We ran r2SCAN+rVV10//rev-vdW-DF2 on CH3CH2CH2* dissociation to CH3CH2CH* + H* at the (111) surface of nickel (remark: not checked against measurements) and found that its energy change of the surface reaction, each species adsorbed on its own is -0.18 eV.

When CH2OH* dissociation to CHOH* + H* at the (10-15) surface of ruthenium is calculated with RPBE//rev-vdW-DF2 (remark: not checked against measurements), the energy change of the surface reaction, each species adsorbed on its own is -0.17 eV.

When the reaction MoCl5 → MoCl4* + Cl* at a full inhibitor layer of pivalic acid (bound by tBuCOOH → C5H9O* + O* + ½ H2; 2.6 per nm²), less one molecule per cell, on bare Mo(110) (1.54 nm² cell) is calculated with optB88-vdW//r2SCAN+rVV10 (remark: not checked against measurements), the reaction energy before product desorption, relative to the separated reactants is -5.22 eV.

We ran RPBE//rev-vdW-DF2 on the reaction CuO(acac)* → CuO* + acac* on Cu(111) (acac: acetylacetonate) (remark: this method puts whole depositions too far uphill) and found that its energy change of the surface reaction, each species adsorbed on its own is 0.81 eV.

When the reaction O-H* + Mo(MeCp)(CO)2(NO) → O-Mo(CO)2(NO)* + MeCpH (Mo(MeCp)(CO)2(NO) = dicarbonyl(methylcyclopentadienyl)(nitrosyl)molybdenum) on SiOCH model surface of methylated a-SiO2 (2.8 Si-CH3/nm², 1.4 OH/nm²) (1.45 nm² periodic slab model) is calculated with optB88-vdW//r2SCAN+rVV10 (remark: not checked against measurements; one patch of a glass that a learned potential made; the slab may have a lower form), the reaction energy before product desorption, relative to the separated reactants is -0.29 eV, the reaction energy to the fully separated products, referenced to the separated reactants is 0.89 eV, the reaction energy from the separated reactants to the separated products, with the surface annealed is 0.70 eV and the product desorption energy is 1.19 eV.

When the reaction TiI4* + Si* → TiI3* + SiI* on Si/Ti-terminated C54-TiSi2(131) (axes a < b < c) is calculated with optB88-vdW//rev-vdW-DF2 (remark: this method puts whole depositions too far uphill; the surface itself rearranges), the energy change of the surface reaction, each species adsorbed on its own is 0.51 eV.

When the reaction SiHF3* → SiF3* + H* on Rh(111) is calculated with rev-vdW-DF2 (remark: not checked against measurements), the energy change of the surface reaction, each species adsorbed on its own is -1.35 eV.

When the reaction [C6H13S]* + Mo(CO)6 → [C6H13S]Mo(CO)5* + CO at a full inhibitor layer of hexanethiol (bound by HexSH → C6H13S* + ½ H2; 6.1 per nm²) on bare W(110) surface (1.48 nm² periodic slab model) is calculated with rev-vdW-DF2//r2SCAN+rVV10 (remark: not checked against measurements), the reaction energy before product desorption, relative to the separated reactants is 2.15 eV.

When the reaction SnH4(g) → SnH3* + H* (dissociative adsorption) at two neighbouring top atoms (bare Si and bare Si) on Si(111) with H termination away from the reaction site (1.15 nm² simulation cell) is calculated with HSE06-D3(BJ)//r2SCAN+rVV10 (remark: not checked against measurements), the energy of reaction, from isolated reactants to product is -2.98 eV.

When the reaction O-H* + HfCp2Cl2 → O-Hf(C5H5)2Cl* + HCl (HfCp2Cl2 = dichlorobis(cyclopentadienyl)hafnium) on amorphous HfO2 with 6.7 OH per nm² (1.19 nm² cell) is calculated with ωB97M-V//r2SCAN+rVV10 (remark: not checked against measurements; one patch of a glass that a learned potential made), the reaction energy before product desorption, relative to the separated reactants is -0.78 eV, the reaction energy to the fully separated products, referenced to the separated reactants is -0.35 eV and the product desorption energy is 0.43 eV.

We ran r2SCAN+rVV10 on the reaction Si-N + NH3 → Si-NH2 + H-N of one molecule with one Si-N bond in amorphous Si3N4 (at one 1.8 Å bond picked for a low transition state, with the attacked Si bonded to 4 N, and the leaving N to 3 Si at angles of 114° and 115° to the bond) (remark: this method missed its lab check on reaction energies; a learned potential made the glass; other bonds change too; the attacked bond doesn't fully break) and found that its product-state energy with the free molecule plus empty glass as the zero of energy (negative = more stable) is 0.47 eV.

We ran r2SCAN+rVV10//rev-vdW-DF2 on Ta(CH3CH(CH2)CH3)F4* → Ta(CH3C(CH2)CH3)F4* + H* on the Al-terminated Al3Ta(110) surface (remark: this method puts whole depositions too far uphill) and found that its energy change of the surface reaction, each species adsorbed on its own is 0.54 eV.